TaSiC2 (P3m1), (11-20) surface, 6.4 Å film
functional: PBEsol
E_vac − E_CBM: 4.08 eV

Ge1 S1 (#160), point defect V_Ge^{0}, S-rich limit, 32-atom supercell
functional: optB88-vdW
remark: doubtful: it includes the strain energy of another functional's geometry
ΔE_f: -0.21 eV

Al2 Ga1 In1 O6 (#8)
functional: PBEsol
average electron effective mass: 0.29 m₀

Li1 Nb1 O3(001) surface (#15), film thickness 14.7 Å
functional: PBEsol
surface energy: 2.27 J/m2

S2 Se2 Ta1 W1 (#187), point defect Li_i^{0}, 24-site supercell, all Δμ = 0 relative to the elemental phases
functional: PET-OMat-S (machine-learned potential)
remark: doubtful: it includes the strain energy of another functional's geometry
ΔE_f: -1.37 eV

Ni3S2, (10-11) film, about 12 Å thick, with Mg for the outermost Ni
functional: PBE
workfunction: 4.38 eV

Fe2AlB2 (Cmmm), N substituting for B, 10% N
functional: PBEsol
DOS within ~0.4 eV of E_F: 0.505 states/eV per atom
spin polarization near E_F: -3.42 %
net magnetic moment of the simulation cell (spin only): 8.286 μB
largest on-site spin moment: 1.113 μB

Mo1 N2 Nb1 (#194)
functional: PBE
DOS within ~0.4 eV of E_F: 0.319 states/eV per atom